DFT results

Formula; Symmetry; Theory; Lowest optical phonon at the zone centre (negative if imaginary) [cm⁻¹]
As1 Ga3 P1 Sb1; Imm2, No. 44; PET-OMat-S+D3(BJ) (machine-learned potential); 57.17